| formula | system | method | remark | result |
|---|---|---|---|---|
| Si0.5Ge0.5(100)-(2×1), with one Cl on each dimer atom | reaction Cl* + SiH3Me → H* + SiH2MeCl (SiH3Me = methylsilane), 1.22 nm² cell, gas at 10 Pa | transition-state theory on optB88-vdW//r²SCAN+rVV10 | r2SCAN+rVV10 missed its lab check on sticking probabilities; one random arrangement of the alloy | Arrhenius activation energy of the reaction from the adsorbed state (250 °C) 1.12 eV; log10 of the rate constant of the reaction from the adsorbed state in s⁻¹ (250 °C) 0.2; log10 of the reverse rate constant in s⁻¹ (250 °C) 0.8; log10 of the reaction probability per collision (250 °C) -12.7 |
| N on O's site in amorphous In-Ga-Zn oxide (In:Ga:Zn = 3:1:1) | at an O site originally bonded to Ga at 1.87 Å, In at 2.18 Å, In at 2.25 Å, In at 2.30 Å | r2SCAN | a learned potential made the glass; not checked against measurements, and a related check on crystals missed; one site in one model | reaction energy of filling the O vacancy (negative if favourable) (from ½N2, charge 0 when empty and -1 when filled, Fermi level at the conduction band minimum) 0.18 eV; reaction energy of filling the O vacancy (negative if favourable) (from ½N2, charge +2 when empty and -1 when filled, Fermi level at the conduction band minimum) 0.49 eV |
| rutile SnO2 | substitutional hafnium impurity at the tin site (Hf_Sn), neutral charge state, defect density 1×10²⁰ cm⁻³ | r²SCAN + T-matrix and Boltzmann transport | this method missed its lab check | lattice thermal conductivity at 300 K (perpendicular to c) 33.4 W/(m K); lattice thermal conductivity at 300 K (along c) 48.5 W/(m K) |
| amorphous InZnO_x (In/Zn = 1/3) | O atom (bonded to 1 In and 3 Zn; 3.33 Å from the defect) at an O vacancy holding one H (charge -1; as H on metal; the missing O was bonded to 1 In and 3 Zn; nearest metals Zn at 1.5 Å, Zn at 2.0 Å, Zn at 2.1 Å, In at 2.1 Å and In at 3.5 Å) | HSE06 on r²SCAN geometries | such values missed their lab check; a learned potential made the glass; it may ionize in a larger cell; metals trap two of the electrons, and in HSE06 such forms are almost never as stable as charge +1; the sign means little, as η is near 1 | quadrupole coupling C_Q of ¹⁷O 2.96 MHz |
| a-SiCN:H (21 at.% H, Si46N32C26H28) | reaction Si-H + NH3 → Si-NH2 + H2 of one molecule with one Si-H bond, at one 1.49 Å bond picked as typical, with the attacked Si bonded to 1 H, 1 N and 2 C, and the leaving H to 1 Si, at the transition state | r²SCAN+rVV10 | the glass is a bond-switching model; the highest of 2 saddles; a higher saddle may lie on the way | Bader charge of the attacked Si 2.78 e; Bader charge of the leaving H -0.60 e; Bader charge of the molecule's N -1.46 e; Bader charge of the transferred H 0.48 e |
| gas-phase dissociation TaCl(NMe2)⁺ → TaCl + NMe2⁺ | - | ωB97M-V//ωB97X-D3(BJ) | not checked against measurements; a ground state's spin is unsure; the ion is taken intact, though it has a lower isomer | dissociation energy at 0 K 6.28 eV |
| gas-phase dissociation SnCpMe3⁺ → SnMe3 + Cp⁺ | - | ωB97M-V//ωB97X-D3(BJ) | not checked against measurements | dissociation energy at 0 K 3.32 eV |
| In-site W with added H close to the a-Al2O3/a-In3GaZn2O8 interface | 0.3 Å from interface 1 on the amorphous In3GaZn2O8 side | HISS | one site in one model; a metastable level in HSE06; the glass itself may hold the carrier; the same calculation in HSE06 missed its lab check | transition level above valence band of amorphous In3GaZn2O8 (+4/+3) 2.82 eV; transition level above valence band of amorphous In3GaZn2O8 (+3/+2) 2.98 eV |
| Ru(0001), with a quarter layer of O in hcp hollows (2×2) | Si atom (in Cl4Si2; bonded to 2 Cl and Si, and to 2 Ru of the surface) of reacted Si2Cl6 (split into Cl4Si2 (on O and Ru) and 2 × Cl (on Ru)), coverage 0.99 per nm² | r²SCAN on r²SCAN+rVV10 geometries | other products may be lower | Bader charge of Si (ground state) 1.55 e; Bader charge of Si (with the core hole, counting its charge) 0.41 e; adsorbate's gain of Bader electrons with the core hole (which overstates the charge transfer) 1.15 |
| free-standing rutile (P42/mnm) TiO2(110) slab with 4 cation layers | 2 adsorbed NH3 per face in a 2×1 cell (38 Å²) | one-shot HSE06 on r²SCAN+rVV10 orbitals and geometries | not checked against measurements; sensitive to the arrangement of H | change in ionisation energy from the bare film (from the bulk band edge, mean of both faces) -2.96 eV |
| wurtzite-structure AlN containing 16.7 at.% zinc and 16.7 at.% zirconium relative to total cations | no applied stress, one SQS realization with cell contents Al32Zn8Zr8N48 | HSE06 | the same calculation in r2SCAN+rVV10 missed its lab check | electromechanical coupling kt² 12.3 % |
| amorphous fluorinated silicon oxide (SiOF) with 7 at.% fluorine (simulation cell Si36F8O68) | reaction Si-O + H2O → Si-OH + H-O of one molecule with one Si-O bond, lowest-lying among such bonds considered | PBE0-D3(BJ) on r²SCAN+rVV10 geometries | the same calculation in r2SCAN+rVV10 missed its lab check on reaction energies; the glass is a bond-switching model | reaction energy (from the free gas and the empty glass, negative if favourable) -0.37 eV |
| wurtzite-type CoO(0001) surface with a bridging OH coverage of 5.7 nm⁻² (model of the native oxide of Co) | reaction Ru(EtCp)2 → C14H17Ru* + H* (by C-H scission; Ru(EtCp)2 = bis(ethylcyclopentadienyl)ruthenium) at a full inhibitor layer of acetic acid (bound by AcOH + OH* → C2H3O2* + H2O; 5.7 per nm²), surface cell area 1.40 nm², p = 10 Pa | transition-state theory on r²SCAN+rVV10 | not checked against measurements; a higher saddle may lie on the way; with estimated vibrations | Arrhenius activation energy of the reaction from the adsorbed state (250 °C) 2.43 eV; log10 of the prefactor of the reaction from the adsorbed state in s⁻¹ (250 °C) 13.2; log10 of the rate constant of the reaction from the adsorbed state in s⁻¹ (250 °C) -10.2; log10 of the reverse rate constant in s⁻¹ (250 °C) 12.5; log10 of the forward rate per site in s⁻¹, ignoring the reverse reaction (250 °C) -19.2 |
| the gas-phase dissociation RuCl2(CO)4⁺ → RuCl(CO)4⁺ + Cl | - | ωB97M-V//ωB97X-D3(BJ) | not checked against measurements | dissociation energy at 0 K 1.56 eV |
| amorphous InGaZnO4 | 19 non-hydroxyl O atoms (those within 4 Å of the defect) at an O vacancy holding two H (charge +2; as one H on metal and a hydroxyl; the missing O was bonded to 3 In and 1 Zn; nearest metals In at 1.8 Å, Zn at 2.0 Å, In at 2.4 Å, In at 2.6 Å and Ga at 3.5 Å) | r2SCAN | not checked against measurements; a learned potential made the glass; includes a lasting rearrangement of the glass; without the cell's charged background, about 0.2 eV higher per unit of positive charge | mean initial-state O 1s binding-energy shift (relative to the same atoms without the defect) 0.08 eV |
| amorphous HfO2 bearing 6.7 fluorine atoms per square nanometer | C atom (bonded to 3 H and Si; one of 3 alike) of intact adsorbed SiMe3(NMe2), at a coverage of 0.84/nm² | HSE06 ΔSCF on r²SCAN+rVV10 geometries | not checked against measurements; one small patch, and a learned potential made the glass; the surface is metastable, as it has a lower form | core-level C 1s binding-energy shift (relative to C bonded to 3 H and Si in gaseous SiMe3(NMe2)) 0.58 eV |